Formula & System & Method & Remark & Thermochemical threshold E$_{th}$(0 K) [eV] \\
\hline
the gas-phase dissociative electron attachment e⁻ + SnH2Ph → SnHPh⁻ + H & - & B2GP-PLYP-D3(BJ)//ωB97X-D3(BJ) & not checked against measurements & 0.64 \\
H⁻ formation from gaseous SeHF by electron-induced ion-pair dissociation, leaving SeF⁺ & - & r2SCAN-D4//ωB97X-D3(BJ) & not checked against measurements & 12.08 \\
gas-phase dissociative ionization e⁻ + WOF4(NHMe2) → WOF3(NHMe2)⁺ + F + 2 e⁻ & - & B2GP-PLYP-D3(BJ)//ωB97X-D3(BJ) & not checked against measurements & 12.07 \\
gas-phase dissociative ionization e⁻ + Mo(O)Me → MoO + CH3⁺ + 2 e⁻ & - & CCSD(T)//ωB97X-D3(BJ) & not checked against measurements; some of this molecule's thresholds have a large triples correction & 12.67 \\
the gas-phase dissociative electron attachment e⁻ + MgMe(OH) → MgMe⁻ + OH & - & B2GP-PLYP-D3(BJ)//ωB97X-D3(BJ) & not checked against measurements & 3.93 \\
gas-phase ion-pair formation e⁻ + pyridazine → C4H3N2⁺ (SMILES [c]1ccnnc1) + H⁻ + e⁻ & - & PBE0-D3(BJ)//ωB97X-D3(BJ) & not checked against measurements & 12.34 \\
gas-phase negative ion formation via e⁻ + ZnClI → ZnCl⁻ + I & - & r2SCAN-D4//ωB97X-D3(BJ) & not checked against measurements & 1.19 \\
the gas-phase dissociative ionization e⁻ + C2F3I → C2F3 + I⁺ + 2 e⁻ & parent molecule: trifluoroiodoethylene & ωB97M-V//ωB97X-D3(BJ) & - & 13.20 \\
the gas-phase dissociative electron attachment e⁻ + Bi(SiH3) → Bi⁻ + SiH3 & - & r2SCAN-D4//ωB97X-D3(BJ) & not checked against measurements & 0.82 \\
the gas-phase ion-pair formation e⁻ + Ir(hfac)(C2H4) → Ir(hfac)⁻ + C2H4⁺ + e⁻ & hfac: hexafluoroacetylacetonato & ωB97M-V//ωB97X-D3(BJ) & not checked against measurements; spin-contaminated & 10.95 \\
gas-phase dissociative electron attachment e⁻ + Ru(EtCp)Me(CO)2 → Ru(EtCp)Me(CO)⁻ + CO & - & PBE0-D3(BJ)//ωB97X-D3(BJ) & not checked against measurements & 0.94 \\
electron-attachment-induced fragmentation of gaseous Si(NH$_{2}$) into NH$_{2}$⁻ and a neutral silicon atom & - & CCSD(T)//ωB97X-D3(BJ) & not checked against measurements & 3.62 \\
gas-phase dissociative ionization e⁻ + SiF2(OMe) → SiF2 + OCH3⁺ (rearranged) + 2 e⁻ & - & B2GP-PLYP-D3(BJ)//ωB97X-D3(BJ) & not checked against measurements & 10.09 \\
the gas-phase ion-pair formation e⁻ + GeH2(NMe3) → GeH(NMe3)⁺ + H⁻ + e⁻ & - & CCSD(T)//ωB97X-D3(BJ) & not checked against measurements & 8.29 \\
the gas-phase dissociative electron attachment e⁻ + GaMe2(SiCl3) → GaMe2⁻ + SiCl3 & - & r2SCAN-D4//ωB97X-D3(BJ) & not checked against measurements & 2.02 \\
gas-phase ion-pair formation e⁻ + Zr(iPr)Cl3 → Zr(iPr)Cl2⁺ + Cl⁻ + e⁻ & - & B2GP-PLYP-D3(BJ)//ωB97X-D3(BJ) & not checked against measurements & 8.14 \\
the gas-phase dissociative ionization e⁻ + ClNO2 → ClNO + O⁺ + 2 e⁻ & - & B2GP-PLYP-D3(BJ)//ωB97X-D3(BJ) & not checked against measurements & 16.61 \\
appearance of N⁺ from gaseous HCN under electron impact (co-products: CH + 2 e⁻) & parent molecule: hydrogen cyanide & B2GP-PLYP-D3(BJ)//ωB97X-D3(BJ) & this method's mean absolute error is over its lab check's limit & 24.11 \\
the gas-phase dissociative electron attachment e⁻ + InMe2(SH) → InMe2 + SH⁻ & - & B2GP-PLYP-D3(BJ)//ωB97X-D3(BJ) & not checked against measurements & 1.21 \\
gas-phase EI fragmentation pathway GeCl$_{3}$(O$_{2}$CH) + e⁻ → [GeCl$_{3}$]⁺ + O$_{2}$CH + 2e⁻ & - & PBE0-D3(BJ)//ωB97X-D3(BJ) & not checked against measurements & 12.10 \\
the gas-phase dissociative ionization e⁻ + SnMe3(NMe2) → SnMe2(NMe2) + CH3⁺ + 2 e⁻ & - & B2GP-PLYP-D3(BJ)//ωB97X-D3(BJ) & not checked against measurements & 12.52 \\
gas-phase EI fragmentation pathway Fe(CO)$_{4}$(NH$_{3}$) + e⁻ → [Fe(CO)$_{4}$]⁺ + NH$_{3}$ + 2e⁻ & - & r2SCAN-D4//ωB97X-D3(BJ) & not checked against measurements; the double hybrid and the other functionals disagree; a ground state's spin is unsure & 8.88 \\
LiI(g) + e⁻ → Li⁻(g) + I(g) & - & r2SCAN-D4//ωB97X-D3(BJ) & not checked against measurements & 3.03 \\
the gas-phase dissociative ionization e⁻ + Zn(OMe) → Zn⁺ + OCH3 + 2 e⁻ & - & r2SCAN-D4//ωB97X-D3(BJ) & not checked against measurements & 10.64 \\